DFT results

Calculations on Li2CuSb (space group F-43m) (uniaxially strained by +2% along [111]) with GW (G0W0 from PBE) yield a calculated Eg (direct) of 1.270 eV.